Simulation summary

gas-phase reaction Sr(dmp)2 → Sr(dmp) + dmp, dmp: 3-dimethylaminopropyl by ωB97M-V//PBE0-D3(BJ) (remark: not checked against measurements) => enthalpy of bond dissociation at 298 K 255.1 kJ mol⁻¹, ΔG (298 K, 1 bar) 195 kJ mol⁻¹, ΔG (500 K, 1 bar) 151 kJ mol⁻¹, ΔG (700 K, 1 bar) 107 kJ mol⁻¹
gas-phase reaction Ti(C5Me5)(OMe)3 → Ti(OMe)3 + C5Me5 by PBE0-D3(BJ) (remark: not checked against measurements) => enthalpy of bond dissociation at 298 K 276.6 kJ mol⁻¹, entropy of reaction at 298 K and 1 bar 270 J/(mol K)
gas-phase reaction Ge(dmamp)2 → Ge(dmamp) + dmamp, dmamp: 1-dimethylamino-2-methyl-2-propoxo by PBE0-D3(BJ) (remark: not checked against measurements) => enthalpy of bond dissociation at 298 K 370.6 kJ mol⁻¹, entropy of reaction at 298 K and 1 bar 228 J/(mol K)
gas-phase reaction GeCl3(NH2) → GeCl2(NH2) + Cl by ωB97M-V//PBE0-D3(BJ) => enthalpy of bond dissociation at 298 K 375.0 kJ mol⁻¹, ΔG (298 K, 1 bar) 334 kJ mol⁻¹, ΔG (500 K, 1 bar) 306 kJ mol⁻¹, ΔG (700 K, 1 bar) 277 kJ mol⁻¹
gas-phase reaction Ir(CO)3 → Ir(CO)2 + CO by ωB97M-V//PBE0-D3(BJ) (remark: not checked against measurements; spin-orbit coupling is treated only roughly) => enthalpy of bond dissociation at 298 K 114.8 kJ mol⁻¹, ΔG (298 K, 1 bar) 76 kJ mol⁻¹, ΔG (500 K, 1 bar) 49 kJ mol⁻¹, ΔG (700 K, 1 bar) 23 kJ mol⁻¹
gas-phase reaction NbCl5(PH3) → NbCl5 + PH3 by CCSD(T)//PBE0-D3(BJ) (remark: not checked against measurements) => enthalpy of bond dissociation at 298 K 57.4 kJ mol⁻¹
gas-phase reaction AlMe2(CF3) → AlMe(CF3) + Me by ωB97M-V//PBE0-D3(BJ) (remark: not checked against measurements) => enthalpy of bond dissociation at 298 K 359.6 kJ mol⁻¹, ΔG (298 K, 1 bar) 317 kJ mol⁻¹, ΔG (500 K, 1 bar) 286 kJ mol⁻¹, ΔG (700 K, 1 bar) 255 kJ mol⁻¹
the gas-phase reaction W(nPr)F5 → WF5 + nPr by ωB97M-V//PBE0-D3(BJ) => enthalpy of bond dissociation at 298 K 184.6 kJ mol⁻¹, ΔG (298 K, 1 bar) 123 kJ mol⁻¹, ΔG (500 K, 1 bar) 80 kJ mol⁻¹, ΔG (700 K, 1 bar) 37 kJ mol⁻¹
the gas-phase reaction SnCl4(NHMe2) → SnCl4 + HNMe2 by CCSD(T)//PBE0-D3(BJ) (remark: not checked against measurements) => enthalpy of bond dissociation at 298 K 82.3 kJ mol⁻¹
gas-phase reaction Fe(CO)4(SMe2) → Fe(CO)3(SMe2) + CO by CCSD(T)//PBE0-D3(BJ) (remark: a ground state's spin is unsure; a large T1 diagnostic) => enthalpy of bond dissociation at 298 K 155.8 kJ mol⁻¹
gas-phase reaction TiMe3 → TiMe2 + Me by PBE0-D3(BJ) => enthalpy of bond dissociation at 298 K 260.8 kJ mol⁻¹, entropy of reaction at 298 K and 1 bar 141 J/(mol K)
gas-phase reaction SiPhF3 → SiF3 + Ph by r2SCAN-D4//PBE0-D3(BJ) (remark: not checked against measurements) => enthalpy of bond dissociation at 298 K 424.5 kJ mol⁻¹
gas-phase reaction AlMe3(NCMe) → AlMe3 + MeCN, NCMe: acetonitrile by CCSD(T)//PBE0-D3(BJ) => enthalpy of bond dissociation at 298 K 70.6 kJ mol⁻¹
gas-phase reaction Lu(NMe2)3 → Lu(NMe2)2 + NMe2 by ωB97M(2)//PBE0-D3(BJ) (remark: not checked against measurements) => enthalpy of bond dissociation at 298 K 330.5 kJ mol⁻¹
gas-phase reaction TiCp(OtBu)3 → TiCp(OtBu)2 + OtBu by ωB97M(2)//PBE0-D3(BJ) (remark: not checked against measurements) => enthalpy of bond dissociation at 298 K 365.2 kJ mol⁻¹
gas-phase reaction VI4 → VI3 + I by PBE0-D3(BJ) => enthalpy of bond dissociation at 298 K 168.6 kJ mol⁻¹, entropy of reaction at 298 K and 1 bar 148 J/(mol K)
gas-phase reaction Si(NSi2H6)(OMe)3 → Si(OMe)3 + NSi2H6, NSi2H6: disilylamido by r2SCAN-D4//PBE0-D3(BJ) (remark: not checked against measurements) => enthalpy of bond dissociation at 298 K 477.1 kJ mol⁻¹
gas-phase reaction AlHEt2 → AlHEt + Et by CCSD(T)//PBE0-D3(BJ) (remark: not checked against measurements) => enthalpy of bond dissociation at 298 K 319.2 kJ mol⁻¹
the gas-phase reaction GaMe2(nBu) → GaMe2 + nBu by ωB97M(2)//PBE0-D3(BJ) (remark: not checked against measurements) => enthalpy of bond dissociation at 298 K 306.9 kJ mol⁻¹
gas-phase reaction Hf(NMe2)4(thf) → Hf(NMe2)4 + THF, thf: tetrahydrofuran by ωB97M-V//PBE0-D3(BJ) (remark: not checked against measurements) => enthalpy of bond dissociation at 298 K 56.7 kJ mol⁻¹, ΔG (298 K, 1 bar) -1 kJ mol⁻¹, ΔG (500 K, 1 bar) -41 kJ mol⁻¹, ΔG (700 K, 1 bar) -79 kJ mol⁻¹
gas-phase reaction SiF3(NH2) → SiF3 + NH2 by CCSD(T)//PBE0-D3(BJ) (remark: not checked against measurements) => enthalpy of bond dissociation at 298 K 497.8 kJ mol⁻¹
gas-phase reaction Ag(acac) → Ag + acac, acac: acetylacetonato by ωB97M-V//PBE0-D3(BJ) (remark: not checked against measurements) => enthalpy of bond dissociation at 298 K 245.4 kJ mol⁻¹, ΔG (298 K, 1 bar) 204 kJ mol⁻¹, ΔG (500 K, 1 bar) 174 kJ mol⁻¹, ΔG (700 K, 1 bar) 145 kJ mol⁻¹
the gas-phase reaction ZrF3(OH) → ZrF2(OH) + F by PBE0-D3(BJ) (remark: not checked against measurements) => enthalpy of bond dissociation at 298 K 637.0 kJ mol⁻¹, entropy of reaction at 298 K and 1 bar 143 J/(mol K)
gas-phase reaction LaCp2(hmds) → LaCp2 + hmds, hmds: bis(trimethylsilyl)amido by r2SCAN-D4//PBE0-D3(BJ) (remark: not checked against measurements) => enthalpy of bond dissociation at 298 K 440.0 kJ mol⁻¹
gas-phase reaction Cr(dmap)3 → Cr(dmap)2 + dmap, dmap: 1-dimethylamino-2-propoxo by r2SCAN-D4//PBE0-D3(BJ) (remark: not checked against measurements) => enthalpy of bond dissociation at 298 K 274.8 kJ mol⁻¹
gas-phase reaction ScCl3(OMe2) → ScCl3 + Me2O by ωB97M-V//PBE0-D3(BJ) (remark: not checked against measurements) => enthalpy of bond dissociation at 298 K 144.0 kJ mol⁻¹, ΔG (298 K, 1 bar) 101 kJ mol⁻¹, ΔG (500 K, 1 bar) 70 kJ mol⁻¹, ΔG (700 K, 1 bar) 40 kJ mol⁻¹
gas-phase reaction Ta(NtBu)I3 → Ta(NtBu)I2 + I by ωB97M(2)//PBE0-D3(BJ) => enthalpy of bond dissociation at 298 K 343.2 kJ mol⁻¹
gas-phase reaction HfCp(OEt)3 → HfCp(OEt)2 + OEt by r2SCAN-D4//PBE0-D3(BJ) (remark: not checked against measurements) => enthalpy of bond dissociation at 298 K 443.9 kJ mol⁻¹
gas-phase reaction Mg(iPr)Cl → MgCl + iPr by ωB97M(2)//PBE0-D3(BJ) (remark: not checked against measurements) => enthalpy of bond dissociation at 298 K 209.3 kJ mol⁻¹
gas-phase reaction AlI3 → AlI2 + I by ωB97M(2)//PBE0-D3(BJ) (remark: not checked against measurements) => enthalpy of bond dissociation at 298 K 324.3 kJ mol⁻¹
gas-phase reaction HfCp2(OMe)2 → HfCp2(OMe) + OMe by CCSD(T)//PBE0-D3(BJ) (remark: not checked against measurements) => enthalpy of bond dissociation at 298 K 427.1 kJ mol⁻¹
gas-phase reaction CoI2 → CoI + I by CCSD(T)//PBE0-D3(BJ) (remark: spin-orbit coupling is treated only roughly; a large T1 diagnostic) => enthalpy of bond dissociation at 298 K 298.7 kJ mol⁻¹